* interstitial H near the interface of HfO2 on GaN(0001), 0.1 Å into the GaN from interface 2, the N face, (000-1), of GaN against HfO2, bonded to 1 N at charge +1, bonded to 2 Hf at charge -1: HSE06 (remark: one site in one model; a metastable level; the H stays a proton, with its electrons on the stack's own atoms; this method missed its lab check; includes rebonding) vertical level above valence band of GaN (charge -1 to 0) -0.14 eV, relaxation energy after the vertical transition (charge -1 to 0) 2.14 eV, mass-weighted displacement ΔQ between the charge states (0/-1) 8.0 amu^½ Å